Formula & Space group & Method & Energy of formation [eV per atom] \\
\hline
Tl2MnSnSe4 & I-42m & r2SCAN+rVV10 & -0.6 \\
Fe17Pr2N3 & R-3m & r²SCAN & -0.2 \\
Ru2SrKO8 & C2/m & r²SCAN & -1.5 \\
Np3MgRb2O12 & C2/m & r2SCAN+U & -2.6 \\
Mn2TaTi & P4/mmm & r²SCAN & -0.1 \\
Hg2TlLiI6 & R-3 & r2SCAN+rVV10 & -0.6 \\
PbFe13Pr6 & I4/mcm & r²SCAN & -0.1 \\
Mg3RhPd2 & P4/mmm & r²SCAN & -0.7 \\
Y2HoK3Se6 & C2/m & r2SCAN+rVV10 & -2.1 \\
HfRh4Zn2Al & P4/mmm & r²SCAN & -0.9 \\
La6RuPt2 & P21/c & r²SCAN & -0.7 \\
Zn9Au3La & C2/m & r²SCAN & -0.3 \\
SnBi2S4 & C2/m & r2SCAN+rVV10 & -0.4 \\
MnZr2 & P-3m1 & r²SCAN & 0.1 \\
AuSr8As5 & I-4 & r2SCAN+rVV10 & -1.3 \\
Ag2CeNa2S4 & C2/m & r²SCAN & -1.2 \\
GaZn3Nb2 & R-3m & r²SCAN & -0.3 \\
TiTl2KCl6 & P-1 & r2SCAN+U+rVV10 & -1.7 \\
Mn3MgTe4 & P-4m2 & r2SCAN+rVV10 & -0.7 \\
AuAg2Ca8 & C2/m & r²SCAN & -0.3 \\
MoRb2F6 & P-3m1 & r2SCAN+U & -3.0 \\
Mg2ZnAl3 & Cm & r²SCAN & 0.0 \\
ZrInF5 & P21/c & r²SCAN & -3.4 \\
PtCuTe4 & P2/m & r2SCAN+rVV10 & -0.2 \\